Computed values

* orthorhombic Nb₂Zn₂Al (Cmmm): r²SCAN plasma frequency 3.64 eV, rms electron group velocity at EF 4.15 ×10⁵ m/s, λ × ρ0 16.5 ×10⁻¹⁶ Ω m², lowest free-carrier plasma energy 3.48 eV, plasma frequency along the direction where it is highest 3.92 eV, product of resistivity and electron mean free path along the most favourable axis 15.9 ×10⁻¹⁶ Ω m²
* tetragonal La₅Pt₃Cu₂Al₁₅ (I4mm): r²SCAN shortest Cu–Al bond length 2.43 angstrom, shortest Pt–Al bond length 2.47 angstrom, shortest La–Al bond length 3.20 angstrom
* trigonal SrInPuBr₆ (P3̄1c): r2SCAN+rVV10 spacing between the uppermost valence band and the next one of like spin 0.00 eV, energy separation between the spin-up and spin-down valence-band maxima 0.33 eV
* Pu2C3-type lutetium sesquicarbide: r²SCAN mass per unit volume 10.1 g/cc [experiment: density 9.88 g/cm³ (Pu2C3 type, X-ray density; prepared at 70 kbar, 1300 C, X-ray diffraction)]
* monoclinic Co₇Sb₂O₁₂ (C2): r2SCAN+U elastic tensor component C46 -18.5 GPa
* cubic SrCaMgIn (F4̄3m): r²SCAN interband contribution to ε2 at 3 eV 5.3, interband contribution to ε2 at 5 eV 2.4
* orthorhombic WCoSi (Pnma): r²SCAN average net Bader charge per W atom 0.65 e, average net Bader charge per Co atom -0.55 e, average net Bader charge per Si atom -0.10 e
* triclinic C₁₄H₁₈F₄I₂N₂S₂ (P1̄): r2SCAN+rVV10 shortest H–N bond length 1.02 angstrom, shortest C–H bond length 1.09 angstrom, shortest C–F bond length 1.34 angstrom, nearest-neighbour C–C distance 1.38 angstrom, shortest C–S bond length 1.81 angstrom, shortest C–I bond length 2.12 angstrom
* CuAlBrCl3 (P1): r2SCAN+rVV10 hole effective mass at 11° from [11̄0] 7.2 m0, hole effective mass at 17° from [110] 16 m0, hole effective mass at 13° from the c* axis 41 m0
* hexagonal Nb₂Fe₃Rh (P6₃/mmc): r²SCAN E_form -0.1 eV atom⁻¹
* monoclinic Pd(BF₄)F (C2/c): r2SCAN with spin–orbit coupling valence-band spin splitting 0.00 meV, spin-splitting parameter α of the valence band 0.00 eV Å, spin splitting of the conduction band 0.00 meV, linear spin-splitting coefficient of the conduction band 0.00 eV Å
* SrSn5Te6 (C2/m): r2SCAN+rVV10 energy separation between the two highest valence bands 0.17 eV